Simulation summary

At the PBEsol (partly with r²SCAN force constants) + T-matrix and Boltzmann transport level, Ag on Si's site in 4H-SiC [P63mc] (4H polytype, hexagonal (h) Si site, charge -1, 2 unpaired electrons, no free-carrier scattering, 1e20 defects/cm³, averaged over directions) (remark: the same calculation in r2SCAN missed its lab check on dopants that give free carriers; the defect's scattering is probably a little low; leaves out scattering by the defect's spin or reorientation; may not be converged in the phonon mesh; rough, as its electronic state depends on the k-points; the force constants are rough; sensitive to a small gap between the defect's levels) shows a κ_L (300 K, defect IFC perturbation only) of 150 W/m-K.